Simulation summary

formula  symmetry  system  theory  remark  result
low quartz (silica)  -  arsenic–aluminum complex (As_Si–Al_Si), total magnetic moment 0 μB for q = 0 and 1 μB for q = -1  HSE06  one charge is never the lowest (negative U)  offset ΔQ of the potential energy curve minima for charge states 0 and -1 4.87 amu^½ Å; maximum atomic displacement between charge states 0 and -1 0.58 angstrom
amorphous oxide with a metal composition of In:Ga:Zn = 5:1:3  -  O atom (bonded to 2 In and 2 Zn; 3.98 Å from the defect) at interstitial H (charge -1; as a hydroxyl; nearest metals Zn at 2.6 Å, Zn at 2.6 Å, In at 2.6 Å, In at 2.6 Å and Ga at 2.7 Å)  HSE06 on r2SCAN geometries  such values missed their lab check; a learned potential made the glass; metals trap two of the electrons, and in HSE06 such forms are almost never as stable as charge +1; includes a lasting rearrangement of the glass  oxygen-17 quadrupolar coupling C_Q 3.06 MHz
4H-silicon carbide  P63mc, hexagonal  silicon vacancy paired with vanadium on the silicon site, at the h site of Si and the k site of Si, spin moment 2 μB in charge state -1 and 1 μB in charge state -2  DD-r2SCAN  the spin is unsure; a lower electronic state was found; such values missed their lab check  0 K emission peak width (FWHM) for capture of a CBM electron by the -1 charge state 0.39 eV; emission FWHM at 0 K for hole capture in charge state -2 0.35 eV
RhH(CO)3 + Cl2 → RhHCl2(CO)3 (gas phase, oxidative addition)  -  -  PBE0-D3(BJ)//ωB97X-D3(BJ)  the same calculation in ωB97M-V missed its lab check on activation energies; spin-contaminated  ΔH‡(298 K) relative to separated reactants on the singlet surface 67.0 kJ/mol